rev-vdW-DF2 predicts that a bilayer of α-In2Se3-type Al2Se3 (fourfold side down) sliding from AbBcA BaAcB to AbBcA CbBaC stacking (sites lettered from the bottom, anions in capitals) (remark: not checked against measurements; rough, as the gap is nearly or fully closed; sensitive to the choice of valence shells; a change to the β form may be easier than sliding) has a sliding barrier (out of AbBcA BaAcB stacking) of 15.79 meV per unit cell, a sliding barrier per area (out of AbBcA BaAcB stacking) of 1.286 meV/Å² and a sliding barrier (out of AbBcA CbBaC stacking) of 13.88 meV per unit cell. rev-vdW-DF2 gives a 0°-aligned MoS2 bilayer undergoing interlayer slip from AbA-BcB to AbA-CaC stacking (at 0.5 GPa vertical pressure, sites listed from the bottom up, capitals for anions) (remark: not checked against measurements; this method probably binds layers somewhat too strongly) a barrier to relative in-plane translation of the layers of 19.35 meV per unit cell and an activation energy per unit area for layer sliding of 2.233 meV/Å². r2SCAN+rVV10 predicts that a parallel bilayer of H-WTe2 on GaS sliding from AbbA BcB to AbbA CaC stacking (bottom-up stacking notation, uppercase anions, strained into a commensurate 1×1 cell) (remark: not checked against measurements) has an interlayer slip barrier from AbbA CaC stacking of 20.24 meV per unit cell, a sliding barrier per area (out of AbbA CaC stacking) of 1.845 meV/Å² and a sliding barrier (out of AbbA BcB stacking) of 8.75 meV per unit cell.